Calculated properties

With PBEsol, we obtain for LiAg$_3$Mg$_2$C$_4$O$_{12}$ (space group P1) an average distance from Li to its 3 nearest neighbors of 1.992 Å.